Simulation summary

formula & symmetry & functional & volume per atom [A^3/atom] \\
\hline
C7H12Li2O11S & P-1 & r²SCAN+rVV10 & 9 \\